DFT (r2SCAN) predicts that the (11-22) surface of Ti5Sn3 (space group P63/mcm) has a specific surface energy of 1.57 J/m^2.
DFT (r2SCAN) predicts that the cubic spinel zinc indate(311) surface (remark: may be polar) has a specific surface energy of 1.34 J/m^2.
DFT (r2SCAN) gives the chalcopyrite copper aluminum telluride(102) surface a specific surface energy of 0.45 J/m^2.
DFT (r2SCAN) predicts that a (110)-oriented surface of copper indium aluminum sulfide (Cu2InAlS4) (space group I-4) has a specific surface energy of 0.58 J/m^2.
DFT (r2SCAN) gives a (001)-oriented surface of strontium magnesium gallium nitride (SrMg2Ga2N4) (space group C2/m) a specific surface energy of 1.15 J/m^2.
DFT (r2SCAN) gives the intermetallic Zr6Pd7Al16(110) surface (space group Fm-3m) a specific surface energy of 1.74 J/m^2.
DFT (r2SCAN) gives the (11-1) surface of Cu2HgSiTeS3 (space group Cm) (remark: may be polar) a specific surface energy of 0.41 J/m^2.
DFT (r2SCAN) predicts that the (121) surface of TaReSi (space group Ima2) has a specific surface energy of 2.63 J/m^2.
DFT (r2SCAN) predicts that the inverse Heusler Fe2CoGa(111) surface has a specific surface energy of 2.19 J/m^2.
DFT (r2SCAN) predicts that the (001) surface of AgAlGeSe4 (space group I-4) has a specific surface energy of 0.55 J/m^2.
DFT (r2SCAN) predicts that the intermetallic Fe13Rh3(211) surface (space group P4/mmm) has a specific surface energy of 2.57 J/m^2.
DFT (r2SCAN) gives the V4AlC3 MAX phase(10-12) surface (space group P63/mmc) a specific surface energy of 2.37 J/m^2.